Ta2W3Mo2 (space group C2/m), Hf at the Ta position (Hf(Ta)), substituted fraction x = 1/8 / r2SCAN+rVV10+SOC / substitution energy 0.8 eV
D019 WIr3, Cu at the Ir position (Cu(Ir)), substituted fraction x = 1/18 / r2SCAN meta-GGA / density of electronic states g(E) within roughly 0.4 eV on either side of the Fermi level 0.549 states/eV per atom